{"compound": "tantalum diselenide", "space_group": "R-3m", "system": "uniaxial [11-20] strain of -0.75%", "method": "rVV10", "density of states within about 0.2 eV of the Fermi level [states/eV per atom]": 0.572, "mean Fermi velocity [10⁵ m/s]": 4.741, "energy relative to the unstrained cell [meV/atom]": 0.449, "uniaxial stress, positive in tension [GPa]": -0.851}